Computed values

HISS gives In on Hf's site next to Lu on Hf's site in monoclinic HfO2 in P21/c (net spin 1 μB at charge -1 and 0 μB at charge -2, in a metastable form at charge -1) (remark: one charge is never the lowest (negative U); the pair isn't bound at some charges; this method missed its lab check) a (-1/-2) level relative to the valence band maximum of 1.22 eV and a (-1/-2) level's depth below the conduction band minimum of 5.36 eV.
r²SCAN+rVV10 gives the band of the antisymmetric Ga-N stretch of N bonded to three Ga and Mo (the highest in wavenumber of 3 such; one mode per cell) at the reacting site after the step MoO2Cl2 → MoO2Cl* + Cl* on clean GaN(101̄0) (1.0 nm² per periodic cell) (remark: not checked against measurements; the product may have lower forms) an absolute IR intensity A per cell (E-field perpendicular to the surface) of 0.4 km/mol.
r2SCAN predicts that a Zn atom (bonded to 5 O; 3.74 Å from the defect) at interstitial H (charge -1; as H on metal; nearest metals Zn at 1.7 Å, In at 1.9 Å, Zn at 2.7 Å, Zn at 2.8 Å and Zn at 3.0 Å) in amorphous indium-zinc oxide (1:5 In:Zn) (remark: not checked against measurements; a learned potential made the glass; usually not the lowest form at this charge; includes a lasting rearrangement of the glass; without the cell's charged background, about 0.2 eV higher per unit of positive charge; with the core hole its sign may differ) has an initial-state chemical shift of the Zn 1s binding energy from its mean in the defect-free film of -0.01 eV and an initial-state Zn 1s core-level binding energy shift relative to the same atom in the defect-free structure of -0.14 eV.
r²SCAN+rVV10 predicts that the reaction Si-O + NH3 → Si-NH2 + H-O of one molecule with one Si-O bond in borosilicate glass with a 4:15 molar ratio of boron to silicon (model composition Si₃₀B₈O₇₂) (at one 1.62 Å bond selected for a low transition-state energy, attacked Si coordinated by 4 O, leaving O by 1 B and 1 Si, Si–O–B angle 126°) (remark: not checked against measurements; the glass is a bond-switching model) has an insertion energy of the intact molecule from the gas phase to a site beside the bond in the empty glass of -0.26 eV.
HSE06 on r²SCAN geometries gives β-Ga2O3 (C2/m) with Ta on 8.33% of the Ga sites (3.2×10²¹ cm⁻³) (periodic array of neutral dopants, site beside 6 O, at the undoped r2SCAN lattice, site symmetry m, no spin-orbit coupling) (remark: this method missed its lab check; dopant states pin the Fermi level, so the carrier count is an estimate) an optical mass for E ∥ a in the rigid-band model of the undoped crystal at matched electron density of 0.517 mₑ, an optical (conductivity) effective mass of electrons in the b direction (undoped host, RBA, same carrier density) of 0.490 mₑ and a m*_opt ⊥ ab (rigid-band model of the undoped host at the same electron density) of 0.490 mₑ.
B3LYP-D4/C-PCM gives the aqueous cleavage of the Hf-N bond of HfF3-NH2 (a cluster model of the oxidised surface of a nitride of Hf) by acid hydrolysis with H3O⁺ (3 further explicit waters, etchant at 1 mol/L, hydrolysis) (remark: this method missed its lab check; the metal has fewer neighbors than in many solids, so may react far more easily than its film; the metal may hold too few waters; ωB97M-V's barriers on metals are below measured ones) a free-energy increase ΔG at 25 °C between the two states identified by ωB97M-V as setting the barrier of 57.0 kJ/mol.
RPBE gives phosphorus at an interstitial site in cobalt in Fm3̄m (ferromagnetic host, exposed to PH₃ and H₂ at 1 bar each, provided no compound precipitates) (remark: not checked against measurements) a log₁₀ c_eq (dissolved P atoms per host atom, T = 100 °C) of -18.2, a log₁₀ c_eq (dissolved P atoms per host atom, T = 400 °C) of -9.5 and a log₁₀ c_eq (dissolved P atoms per host atom, T = 800 °C) of -5.3.
rev-vdW-DF2 predicts that the reaction Al(Me-amd)(CH3)* → Al(Me-amd)* + CH3* on Al/Cu-terminated η2-CuAl(001) (axes b < c < a) (Me-amd: N,N'-dimethylacetamidinate) (remark: this method puts whole depositions too far uphill) has an energy of reaction with all species adsorbed separately of 0.72 eV.
binary-encounter-Bethe (BEB) theory on G0W0 levels//ωB97X-D3(BJ) predicts that gaseous Ti(SH)3 (name: tris(sulfanyl)titanium) (remark: not checked against measurements) has an electron-impact ionization rate constant (Maxwellian EEDF, T_e = 2 eV) of 6.5e-16 m³/s, an electron-impact ionization rate constant (Maxwellian EEDF, T_e = 3 eV) of 5e-15 m³/s, an electron-impact ionization rate constant (Maxwellian EEDF, T_e = 5 eV) of 2.9e-14 m³/s and an electron-impact ionization rate constant (Maxwellian EEDF, T_e = 10 eV) of 1.4e-13 m³/s.
r2SCAN gives Pt_W substitutional defect in amorphous W₂C (averaged over sites) (remark: a learned potential made the glass) a Bader charge of Pt of -0.69 e, an atomic volume of Pt from Bader analysis of 17.6 Å³, a magnetic moment per Pt atom of 0 μ_B and a distance from Pt to its nearest neighbor of 2.22 angstrom.
ωB97X-D3(BJ) gives the first-order saddle point along the gas-phase silylation pathway from TaI₅ + Si₂Cl₆ to Ta(SiCl₃)I₄ + SiCl₃I (reaction path with 2S+1 = 1) a bond-breaking Ta···I distance of 2.93 angstrom, a Mayer bond index of the breaking Ta···I bond of 0.56, a breaking Si–Si bond length of 2.78 angstrom, a Si-Si Mayer bond order (breaking bond) of 0.47, a Ta-Si distance (forming bond) of 3.35 angstrom and a MBO of the forming Ta–Si bond of 0.17.
r2SCAN predicts that sulfur at an interstitial site in wurtzite zinc oxide (in the lowest-energy configuration along its migration path) (remark: a rival form or path lies close; not checked against measurements) has a lowest principal value of the force dipole tensor at defect charge q = 0 (positive when it dilates the crystal) of 15.1 eV, an intermediate principal elastic dipole component, charge 0 (sign convention: positive = expansive) of 15.7 eV and a largest principal value of the elastic dipole tensor in charge state 0 (positive for lattice expansion) of 18.6 eV.
CCSD(T) with measured sublimation enthalpies and rev-vdW-DF2's formation energy of the solid gives the reaction NiCp(NO)(g) + 2 SiH2I2(g) → NiSi(s) + CpH(g) + SiI4(g) + 1/2 H2(g) + 1/2 N2(g) + H2O(g) a reaction enthalpy ΔH at T = 298 K of -3.90 eV.
r²SCAN ΔSCF on r²SCAN+rVV10 geometries predicts that a C atom (in C6H18N3Ti; bonded to 3 H and N; C-N 1.44 Å) of the adsorbed product of the step Ti(NMe2)4 → Ti(NMe2)3* + NMe2* on bare Ru(0001) (coverage 0.99 per nm²) (remark: not checked against measurements; the product may have lower forms; the hole is probably overscreened in this small cell) has a core-level C 1s binding-energy shift (relative to C bonded to 3 H and N in gaseous Ti(NMe2)4, a mean over 8 such atoms, after adding the adsorbate-free surface's work function) of -0.22 eV and a final-state (screening) part of the C 1s shift (relative to C bonded to 3 H and N in gaseous Ti(NMe2)4, a mean over 8 such atoms, after adding the adsorbate-free surface's work function) of -1.77 eV.
HSE06 (partly with r²SCAN force constants) + T-matrix and Boltzmann transport gives Co on In's site in zinc-blende InAs in F-43m (charge -1, 3 unpaired electrons, no free-carrier scattering) (remark: the same calculation in r2SCAN missed its lab check on dopants that give free carriers; the defect's scattering is probably a little low; leaves out scattering by the defect's spin or reorientation) a critical defect concentration for a 10% drop in κ_L at 300 K of 3.7e+19 cm⁻³ and a critical defect concentration for a 50% drop in κ_L at 300 K of 5.6e+20 cm⁻³.
r²SCAN with semicore states predicts that a Zn atom (bonded to 4 O at 1.98 to 2.06 Å) in amorphous In-Zn oxide (In:Zn = 1:2) (defect-free, quenched sample 6) (remark: such values missed their lab check; a learned potential made the glass) has a C_Q(⁶⁷Zn) of 17.2 MHz.
harmonic transition-state theory on r²SCAN+rVV10//rev-vdW-DF2 gives the surface reaction PH(ads) → H(ads) + P(ads) on Pt(111) (remark: the same calculation in rev-vdW-DF2 missed its lab check on barriers; the saddle is mainly another motion than the bond's breaking) a log10 of the forward rate constant in s⁻¹ at 200 °C of 7.0, a log10 of the forward rate constant in s⁻¹ at 300 °C of 8.2, a log10 of the forward rate constant in s⁻¹ at 400 °C of 8.9 and a log10 k_b (s⁻¹ per site, unit coverages) at 300 °C of 3.7.
r2SCAN gives an O atom (bonded to 1 In and 2 Ga; 2.92 Å from the defect) at an O vacancy holding two H (charge 0; as two H on metals; the missing O was bonded to 1 In and 2 Ga; nearest metals Ga at 2.1 Å, In at 2.1 Å, Ga at 2.4 Å, Ga at 3.2 Å and In at 3.7 Å) in amorphous multicomponent oxide with In, Ga and Zn cations in a mole ratio of 3:2:1 (remark: not checked against measurements; a learned potential made the glass; with the core hole its sign may differ) an initial-state chemical shift of the O 1s binding energy from its mean in the defect-free film of -0.43 eV and an initial-state O 1s core-level binding energy shift relative to the same atom in the defect-free structure of 0.10 eV.
transition-state theory on r²SCAN+rVV10 gives the reaction O-H* + GaMe3 → O-GaMe2* + CH4 (first ligand exchange) on hydroxylated α-Al₂O₃(0001) (5.1 terminal OH nm⁻², 5.1 bridging OH nm⁻²) (A_cell = 1.37 nm²) (remark: this method missed its lab check on barriers) a log10 surface reaction rate constant (s⁻¹, from the adsorbed state, 300 °C) of 6.6 and a log10 surface reaction rate constant (s⁻¹, from the adsorbed state, 400 °C) of 7.4.
r²SCAN+rVV10 on rescaled r²SCAN geometries predicts that I trapped at a vacancy of Ta in tantalum nitride in P6̄2m (most stable Ta vacancy site, I with 3 N and 1 Ta neighbors) (remark: not checked against measurements; the small cell strains the interstitial, raising its energy; includes the vacancy's move to another kind of site) has a vacancy trapping energy of interstitial iodine neglecting zero-point energy (positive when trapping is favorable) of 7.95 eV and an energy released when the vacancy captures an interstitial I atom (positive if exothermic, with r²SCAN zero-point correction) of 7.97 eV.
DD-PBE0 on HSE06 geometries predicts that a silver atom occupying an aluminum lattice site in wurtzite aluminum nitride in P6₃mc (Q = 0, S = 1, ~C1) has a combined contribution of all silver atoms to the net spin magnetisation of 0.47 electrons, a combined contribution of all aluminum atoms to the net spin magnetisation of 0.03 electrons and a combined contribution of all nitrogen atoms to the net spin magnetisation of 1.50 electrons.
r²SCAN on HSE06 geometries predicts that Al on Si's site next to B on Si's site in 3C-SiC in F-43m (3C polytype, charge -1, spin 1/2, about Cs symmetry, nucleus: Si with 4 C at 1.88 to 1.90 Å, 1.89 Å from the atom with the most spin, mean of 2 alike) (remark: the isotropic part lacks core polarization) has a ²⁹Si a_iso of 20.0 MHz and a ²⁹Si anisotropic hyperfine parameter b (with A∥ = a + 2b) of -0.59 MHz.
ωB97X-D3(BJ) predicts that the silyl-transfer reaction RhCl₃ + SiHCl₃ → Rh(SiCl₃)Cl₂ + HCl in the gas phase has a r_H–Cl (new bond in product 2) of 1.28 angstrom and a MBO(H–Cl) for the new bond in the second product of 0.99.
binary-encounter-Bethe (BEB) theory on G0W0 levels//ωB97X-D3(BJ) predicts that gaseous CFBr (name: bromofluoromethylene) (remark: not checked against measurements) has an electron energy at the peak of the ionisation cross section of 77 eV.